## Cu2Mg3Y2 in C2/m
DFT (r2SCAN) results
nearest neighbours (Cu–Cu): 2.49 Å
nearest neighbours (Mg–Cu): 2.73 Å
nearest neighbours (Y–Cu): 2.95 Å

## K2NaUSe4 in P2/m
r2SCAN+rVV10 results
nearest neighbours (U–Se): 2.67 Å
nearest neighbours (Na–Se): 2.95 Å
nearest neighbours (K–Se): 3.18 Å

## ScCeK2Se4 in P2/m
r2SCAN+rVV10 results
nearest neighbours (Sc–Se): 2.76 Å
nearest neighbours (Ce–Se): 2.95 Å
nearest neighbours (K–Se): 3.21 Å

## PtLa2 in Cmc21
DFT (r2SCAN) results
nearest neighbours (La–Pt): 2.96 Å

## Sr3AgGa in Cmcm
r2SCAN+rVV10 results
nearest neighbours (Sr–Ga): 3.26 Å
nearest neighbours (Sr–Ag): 3.31 Å

## Pd2RuSc3 in P4/mmm
DFT (r2SCAN) results
nearest neighbours (Sc–Ru): 2.77 Å
nearest neighbours (Sc–Pd): 2.82 Å

## In3Pt4Y2Si in P-4m2
DFT (r2SCAN) results
nearest neighbours (Pt–In): 2.60 Å
nearest neighbours (Pt–Si): 2.60 Å
nearest neighbours (Y–Pt): 3.18 Å

## InNi6Ca12 in Im-3
DFT (r2SCAN) results
nearest neighbours (Ni–Ni): 2.24 Å
nearest neighbours (Ca–Ni): 2.84 Å
nearest neighbours (Ca–In): 3.61 Å

## UIn3Br7 in P1
r2SCAN+U results
nearest neighbours (U–Br): 2.79 Å
nearest neighbours (In–Br): 3.00 Å

## Ba3In8Ge3 in Immm
DFT (r2SCAN) results
nearest neighbours (In–Ge): 2.83 Å
nearest neighbours (In–In): 2.95 Å
nearest neighbours (Ba–Ge): 3.43 Å
nearest neighbours (Ba–In): 3.62 Å

## GdPoCl in P4/nmm
r2SCAN+rVV10 results
nearest neighbours (Gd–Cl): 2.92 Å
nearest neighbours (Gd–Po): 3.30 Å

## Ga2InLiF8 in P-3
DFT (r2SCAN) results
nearest neighbours (Ga–F): 1.78 Å
nearest neighbours (Li–F): 1.98 Å
nearest neighbours (In–F): 3.02 Å

## filled skutterudite Fe4NdP12
DFT (r2SCAN) results
nearest neighbours (Fe–P): 2.24 Å
nearest neighbours (Nd–P): 2.99 Å

## TbCe3La4N8 in R-3m
DFT (r2SCAN) results
nearest neighbours (Ce–N): 2.52 Å
nearest neighbours (Tb–N): 2.52 Å
nearest neighbours (La–N): 2.64 Å

## GaY5S4 in I4/m
DFT (r2SCAN) results
nearest neighbours (Y–S): 2.79 Å
nearest neighbours (Y–Ga): 2.80 Å

## Pu2Tl2Br7 in Cmmm
r2SCAN+U results
nearest neighbours (Pu–Br): 3.01 Å
nearest neighbours (Tl–Br): 3.23 Å